Simulation summary

According to PBEsol, P_As in a sheet of As (1-in-32 replacement) has a ⟨dNN⟩ (dopant site, 3-fold coordination) of 2.369 angstrom.